Computed values

the gas-phase reaction Si2H6 → SiH2 + SiH4 | ωB97M-V | magnitude of the transition state's imaginary frequency 322 cm-1 | Si-H distance in the transition state (breaking bond) 1.654 Å | Si-Si distance in the transition state (breaking bond) 2.414 Å | Si-H distance in the transition state (forming bond) 1.709 Å
otherwise hydrogen-covered silicon (110) face, gain peak (mostly the antisymmetric stretch of H bonded to two Si) in the infrared difference spectrum (after less before, reacting groups only, field normal to the surface, 20 cm-1 line width) of the step SiH2CH3* → SiH* + CH4(g) (at two bonded surface atoms (Si-SiH2CH3 and Si-H)), supercell cross-section 1.3 nm² | r2SCAN+rVV10 (remark: the product may have lower forms) | harmonic wavenumber 1567 cm-1
rutile titania [P4_2/mnm], W(i) | r2SCAN with HSE06 band edges (remark: a lower state may be missing; the guest may have taken a host atom's site) | zero phonon line (hole capture at charge +4) 2.41 eV | relaxation energy (hole capture at charge +4) 0.63 eV | mean phonon energy (hole capture at charge +4) 72 meV | lower bound on the Huang Rhys factor (hole capture at charge +4) 8.7 | classical barrier to nonradiative capture (hole capture at charge +4) 1.27 eV | emission width at 300 K (hole capture at charge +4) 0.53 eV
2H-WSe2 [P63/mmc], Ir on W's site | DD-RSH-CAM | emission width at 300 K (electron capture at charge +1) 0.16 eV
CsCl-type ScCu, structure optimized with r2SCAN | HSE06 + Boltzmann transport with a constant mean free path (remark: the same calculation in r2SCAN missed its lab check) | apparent carrier density from the size of the mean Hall coefficient at 295 K 20.1 ×10²² cm⁻³ | Hall mobility at 295 K per nm of mean free path 0.346 cm²/(V s)
a-SiO2 (4.1 OH/nm²), reaction O-[C3H9Si]* + HfCp(OMe)3 → O-Hf(C5H5)(OMe)2* + [C3H9Si]OMe (HfCp(OMe)3 = (cyclopentadienyl)trimethoxohafnium) at a full inhibitor layer of (dimethylamino)trimethylsilane (bound by SiMe3(NMe2) + H* → SiC3H9* + C2H7N; 2.8 per nm²), 1.45 nm² surface unit cell, gas-phase pressure of 10 Pa | transition-state theory on HSE06-D3(BJ)//r2SCAN+rVV10 (remark: not checked against measurements; one patch of a glass that a learned potential made; the slab has a lower form; with estimated vibrations) | log10 of the net rate per site in s⁻¹, ignoring competing reactions (150 °C) -19.8 | log10 of the net rate per site in s⁻¹, ignoring competing reactions (250 °C) -17.4 | log10 of the net rate per site in s⁻¹, ignoring competing reactions (350 °C) -15.8
orthorhombic Hf0.5Zr0.5O2(100) on amorphous SiO2, O atom (bonded to 3 Si at 1.80 to 1.86 Å; 4.7 Å from the defect's centre; 4.7 Å into the amorphous SiO2 from the interface) at an O vacancy (charge +2; 4.6 Å into the amorphous SiO2 from the interface) in a stack | PBEsol ΔSCF on HSE06 geometries (remark: atoms' shifts narrowly missed their lab check; one small model of the interface; the alloy is an ordered stand-in; atoms move off their sites; not converged with the cell's size) | core-level O 1s binding-energy shift (relative to the same atom without the defect) 2.54 eV | initial-state part of the O 1s shift (relative to the same atom without the defect) 3.00 eV
a-In–Ga–Zn–O with cation ratio In:Ga:Zn = 2:2:1, Ga atom (with a share of the trapped electrons; neighbours O at 1.85, 1.87 and 1.91 Å; nearest metal In at 2.69 Å; 5.87 Å from the defect) at interstitial H (charge -1; as a hydroxyl; nearest metals Zn at 2.5 Å, In at 2.6 Å, In at 2.6 Å, Zn at 2.9 Å and Ga at 3.0 Å) | HSE06 on r2SCAN geometries (remark: such values missed their lab check; a learned potential made the glass; metals trap two of the electrons, and in HSE06 such forms are almost never as stable as charge +1; includes a lasting rearrangement of the glass) | quadrupole coupling C_Q of ⁷¹Ga -16.8 MHz | field-gradient asymmetry η 0.57
Pd5HgSe [P4/mmm], structure optimized with r2SCAN | r2SCAN + Boltzmann transport with a constant relaxation time (remark: this method missed its lab check on Hall coefficients for a constant mean free path; a component's sign depends on the scattering that is assumed) | ordinary weak-field Hall coefficient at 295 K (negative if electron-like) (field along a) 4.57 ×10⁻¹⁰ m³/C | ordinary weak-field Hall coefficient at 295 K (negative if electron-like) (field along c) 0.739 ×10⁻¹⁰ m³/C | ordinary weak-field Hall coefficient at 295 K (negative if electron-like) (averaged over directions) 3.29 ×10⁻¹⁰ m³/C
the gas-phase reaction Nb(NEt2)5 + H2O → Nb(NEt2)4(OH) + HNEt2 | r2SCAN-D4//PBE0-D3(BJ) (remark: not checked against measurements) | reaction enthalpy at 298 K -68.9 kJ/mol
an isolated pair of neutral Mo and Lu atoms, lowest electronic state found, positive if the Lu end is positive | scalar-relativistic r2SCAN | dipole moment (0.35 Å apart) 2.04 D | dipole moment (0.4 Å apart) 0.52 D | dipole moment (0.45 Å apart) -1.55 D | dipole moment (0.5 Å apart) -0.23 D | dipole moment (0.6 Å apart) 0.37 D | dipole moment (0.7 Å apart) 0.34 D
the gas-phase dissociative electron attachment e⁻ + InF3(OMe2) → InF3⁻ + Me2O | r2SCAN-D4//ωB97X-D3(BJ) (remark: not checked against measurements) | thermochemical threshold energy at 0 K -1.37 eV
O-site-doped In2O3 (Ia-3) with [H]/([H] + [O]) = 2.08% (9.5×10²⁰ cm⁻³), neutral dopants arranged periodically, fixed undoped r2SCAN cell, without spin-orbit interaction | TASK on r2SCAN geometries (remark: not checked against measurements) | band velocity relative to the undoped band's (corrected for the array's band folding, at the Fermi surface) 0.89 | spectral weight kept by the unfolded band (at the Fermi surface) 91 % | share of the band on H (at the Fermi surface) 0.8 % | share of the band on the replaced atom before doping (at the Fermi surface) 0.9 %
otherwise H-covered 4H-SiC(11-20), gain peak (mostly the Si-H stretch of SiH bonded to three C; the higher in wavenumber of 2 such) in the infrared difference spectrum (after less before, reacting groups only, field normal to the surface, 20 cm-1 line width) of the step SiH4(g) → SiH3* + H* (at two bonded surface atoms (bare Si and bare C)), 1.1 nm² cell | r2SCAN+rVV10 (remark: not checked against measurements; the product may have lower forms) | infrared intensity gained (per cell, as that of one line of the same height) 12 km/mol
gas-phase reaction AlMeCl2(CO) → AlMeCl2 + CO | a collision-limit estimate on r2SCAN-D4//PBE0-D3(BJ) (remark: not checked against measurements) | log10 of an upper bound on the high-pressure rate constant in s⁻¹ (200 °C) 11.9 | log10 of an upper bound on the high-pressure rate constant in s⁻¹ (300 °C) 12.8
YPdSn [Pnma], crystal structure from r2SCAN, cell edges b, a, c in order of increasing length | DFT-r2SCAN | product ρλ of resistivity and mean free path (constant mean free path, along a) 20.0 ×10⁻¹⁶ Ω m² | product ρλ of resistivity and mean free path (constant mean free path, along b) 14.3 ×10⁻¹⁶ Ω m² | product ρλ of resistivity and mean free path (constant mean free path, along c) 25.7 ×10⁻¹⁶ Ω m² | product ρλ of resistivity and mean free path (constant mean free path, from the conductivity's mean over directions) 18.9 ×10⁻¹⁶ Ω m²
gas-phase reaction AlH2I → AlHI + H | CCSD(T)//PBE0-D3(BJ) (remark: not checked against measurements) | reaction enthalpy at 298 K 346.2 kJ/mol
interstitial O in amorphous In-Ga-Zn-O with an In:Ga:Zn atomic ratio of 3:1:2, at a site where it rests at charge 0 as a peroxide ion, with O bonded to Zn at 2.02 Å, and O bonded to Zn at 1.93 Å, Ga at 1.98 Å, In at 2.39 Å, Fermi level at the conduction band minimum, against ½O2 | DFT-HSE06 (remark: a learned potential made the glass; not checked against measurements, and a related check on crystals missed; one site in one model) | formation energy (charge 0) 1.40 eV | formation energy (charge -2) -0.23 eV
a-In-Zn-O (cation ratio In:Zn = 1:3), In atom (bonded to 5 O; to 6 O without the defect; 2.81 Å from the defect) at an O vacancy (charge +2; the missing O was bonded to 2 In and 2 Zn; nearest metals In at 1.6 Å, Zn at 2.8 Å, In at 2.8 Å, Zn at 3.2 Å and Zn at 3.2 Å) | LAK on r2SCAN geometries (remark: such values missed their lab check, which had only other elements; a learned potential made the glass; includes a lasting rearrangement of the glass) | quadrupole coupling C_Q of ¹¹⁵In -152 MHz
sapphire (aluminum oxide), Os(Al), spin magnetic moments of 2 and 3 μB in charge states +3 and +2, respectively | HISS (remark: this method missed its lab check) | transition level above valence band (+3/+2) 0.35 eV | transition level below conduction band (+3/+2) 9.09 eV
solid Co2(C8H12O)(CO)6 (C8H12O has SMILES C#CC1(O)CCCCC1), molecular crystal, space group P-1, 4 formula units per primitive cell | rev-vdW-DF2 (remark: this method missed its lab check on differences between like compounds; this functional's sublimation energies depend on the pseudopotentials) | static sublimation energy (no vibrations) 114.3 kJ/mol | sublimation enthalpy at 298 K (estimated as the static energy minus 2RT) 109.4 kJ/mol | energy to separate the crystal into unrelaxed molecules 119.8 kJ/mol | energy change of a free molecule on relaxing from its shape in the crystal -5.5 kJ/mol
a-In–Ga–Zn–O with cation ratio In:Ga:Zn = 4:2:3, O atom (bonded to 1 Ga and 2 Zn at 1.82 to 1.96 Å), no defects, quench #4 | HSE06 on r2SCAN geometries (remark: such values missed their lab check; a learned potential made the glass) | quadrupole coupling C_Q of ¹⁷O 5.97 MHz
atomic H adsorbed on bare Ge(111), with adatoms and rest atoms (2×2), surface concentration 0.60E14 cm-2 | r2SCAN+rVV10 (remark: this method missed its lab check; the gap nearly closes, so it's sensitive to the cell and method) | adsorption energy (negative if bound) -2.70 eV | adsorption energy (against half a free H2 molecule) -0.37 eV
amorphous ZrF4, reaction Zr(CH3)2* + 2 F* → Zr vacancy + ZrF2(CH3)2(g) at a top Zr atom (originally bonded to 6 F), 1.39 nm² cell | rev-vdW-DF2//r2SCAN+rVV10 (remark: not checked against measurements; one site of one small amorphous model) | desorption energy of the etch product 2.35 eV
Ru (0001), bare, reaction Hf(MeCp)2Me(OMe) → Hf(MeCp)2(OMe)* + Me* (Hf(MeCp)2Me(OMe) = methoxo(methyl)bis(methylcyclopentadienyl)hafnium) at a full inhibitor layer of trimethoxy(propyl)silane (bound by Si(nPr)(OMe)3 → SiC6H15O3* + ½ H2; 1.9 per nm²), simulation cell cross-section 1.57 nm² | r2SCAN+rVV10 (remark: an unconfirmed saddle) | reacting Hf-C distance at the transition state 3.25 Å | reacting C-Ru distance at the transition state 2.46 Å
surface reaction AlH(CH3)2F_ads → AlH(CH3)F_ads + CH3_ads on Al3Ti(110), Al termination | RPBE//rev-vdW-DF2 (remark: this method puts whole depositions too far uphill) | reaction energy (each species adsorbed separately) 0.07 eV
the transition state of the gas-phase reaction SiCl3(CH2CH2CH3) + Si(NH2)(OSiH3)3 → Si(OSiH3)3(NHSiCl2(CH2CH2CH3)) + HCl, singlet path; second reactant: a molecular model of an amino group on oxide; surface modeled: silicon oxynitride | ωB97X-D3(BJ) | magnitude of the imaginary frequency 77 cm-1 | Cl-Si distance (additional bond between the two reactants) 3.05 Å | Cl-Si Mayer bond order (additional bond between the two reactants) 0.18 | total Hirshfeld charge on the first reactant's atoms -0.15 e
short-circuited Al(111)/Hf0.5Zr0.5O2(001)/Al(111) capacitor with a polar Pca2_1 film, tFE = 8 cation layers, ordered cations, fcc-Al strained to the FE lattice, abrupt monodomain model, P vs. cubic fluorite, layer 1 at the interface P points away from | r2SCAN+rVV10 (remark: not checked against measurements; the electrode is strained by up to 6.9%) | density of states at the Fermi level in cation plane 7 0.015 per eV per cation | density of states at the Fermi level in cation plane 8 0.32 per eV per cation
elementary step Al(CH3)2I* + * → Al(CH3)2* + I* on Al3Ta(110) with Al termination | r2SCAN+rVV10//rev-vdW-DF2 (remark: this method puts whole depositions too far uphill) | reaction energy (each species adsorbed separately) 0.35 eV
one Hf atom on a free-standing InSe monolayer missing one Se atom from its upper face | HSE06+rVV10 on r2SCAN+rVV10 geometries (remark: the same calculation in r2SCAN+rVV10 missed its lab check; may not be converged; the atom pulls one of the sheet's from its place; the highest hop lies on one face, not in the crossing) | energy relative to the free atom (at the transition state for passing through) -3.92 eV | energy relative to an adatom on the pristine sheet (at the transition state for passing through) 0.61 eV
gas-phase dissociative ionization e⁻ + MnMe(CO)4 → Mn(CO)4⁺ + CH3 + 2 e⁻ | r2SCAN-D4//ωB97X-D3(BJ) (remark: not checked against measurements; a ground state's spin is unsure) | thermochemical threshold energy at 0 K 9.97 eV
LuNiGa4 [Cmcm], r2SCAN-relaxed structure, a < c < b | DFT-r2SCAN | ballistic conductance per area (across the (111) plane) 0.541 ×10¹⁵ S/m²